{"formula": "double perovskite Sr2YOsO6", "xc": "DFT-HSE06", "calculated minimum direct energy gap [eV]": 2.41}
{"formula": "Te17Se12", "sg": "P1, triclinic", "case": "(001)-oriented surface", "xc": "r2SCAN+rVV10", "remark": "may be polar", "surface energy σ [J/m^2]": 0.2}